{"compound": "conversion of the ring substituent C(CH3)2 to C(CH2)(CH3) in adsorbed cyclo[C(C(CH3)2)CH(O)CHC(CH2)CHCH] by O*, with formation of OH*, on Ru(0001)", "method": "harmonic transition-state theory on rev-vdW-DF2", "remark": "this method missed its lab check on barriers", "common logarithm of the rate constant of the forward reaction in s⁻¹ per site, at 200 °C and unit coverages": 3.8, "common logarithm of the rate constant of the forward reaction in s⁻¹ per site, at 300 °C and unit coverages": 5.4, "common logarithm of the rate constant of the forward reaction in s⁻¹ per site, at 400 °C and unit coverages": 6.6, "300 °C reverse rate constant per site at unit coverages, log10(k/s⁻¹)": 4.8}
{"compound": "Mo–CH2CCH2 bond cleavage in adsorbed Mo(CH2CCH2), giving Mo* + CH2CCH2*, on Mo(111)", "method": "harmonic transition-state theory on rev-vdW-DF2", "remark": "this method missed its lab check on barriers; the saddle has no imaginary mode on a rigid slab", "decadic logarithm of the forward rate coefficient in s⁻¹ at 200 °C": 6.3, "decadic logarithm of the forward rate coefficient in s⁻¹ at 300 °C": 7.5, "decadic logarithm of the forward rate coefficient in s⁻¹ at 400 °C": 8.4, "300 °C reverse rate constant per site at unit coverages, log10(k/s⁻¹)": 8.9}